Calculated properties

Calculations on MgZnO2 (Pmc2₁) with 6.25% Sn substitution for Mg (1.3×10²¹ cm⁻³) (ordered alloy, neutral dopants in a periodic supercell, undoped r2SCAN lattice parameters, without SOC) with r²SCAN (remark: not checked against measurements) yield a computed second-lowest gap impurity band, mean position relative to the valence band maximum of 1.50 eV, a computed bottom of the second-lowest impurity band in the gap above the valence band edge of 1.28 eV, a computed upper edge of the second-lowest in-gap impurity band relative to the VBM of 1.54 eV, a filling of the second-lowest impurity band in the gap of 100 %, a Sn weight of the second-lowest in-gap impurity band of 29 % and a projection onto Sn's neighbours of the second-lowest in-gap impurity band of 52 %.
Calculations on 4H-SiC (P63mc) with S on 2.78% of the Si sites (1.3×10²¹ cm⁻³) (periodic array of neutral dopants, site beside 4 C (hexagonal), at the undoped r2SCAN lattice, site symmetry m, no spin-orbit coupling) with LAK on r2SCAN geometries (remark: not checked against measurements; another form is close in energy, and other methods may prefer it) yield a computed second-lowest gap impurity band, mean position relative to the valence band maximum of 2.96 eV, a computed bottom of the second-lowest impurity band in the gap above the valence band edge of 2.53 eV, a computed upper edge of the second-lowest in-gap impurity band relative to the VBM of 3.20 eV, a filling of the second-lowest impurity band in the gap of 0.0 %, a S weight of the second-lowest in-gap impurity band of 28 % and a projection onto S's neighbours of the second-lowest in-gap impurity band of 34 %.